At the rev-vdW-DF2 level, a layer of F atoms adsorbed on the Rh(100) surface (F coverage of 10.4 atoms/nm²) (remark: this method missed its lab check on pure metals) shows a mean adsorption energy per F atom (F taken from gaseous HF minus ½ H2, negative if exothermic) of -0.02 eV.
According to rev-vdW-DF2, an atomic F overlayer on CoSi2(110) with mixed Co/Si termination (F coverage of 4.9 atoms/nm²) (remark: this method missed its lab check on pure metals) has a mean adsorption energy per F atom (F taken from gaseous HF minus ½ H2, negative if exothermic) of -1.07 eV.